First-principles data

Within r2SCAN+U and HSE06, monoclinic Ba3CaMo2O9 in C2, #5 is found to have a maximum longitudinal piezoelectric modulus e of 1.13 C/m², a longitudinal d_max of 5.3 pC/N, a maximum shear piezoelectric coefficient d of 9.1 pC/N, an unsigned hydrostatic piezo coefficient d_h of 7.7 pC/N, a piezoelectric voltage constant g_33 maximized over crystal orientation of 20.0 mV m/N and a largest electromechanical coupling k_t² of 2.1 %.
Within r2SCAN and r2SCAN+rVV10, monoclinic La2SnSe4 in C2/m, #12 is found to have a static dielectric constant ε_0 of 60.0.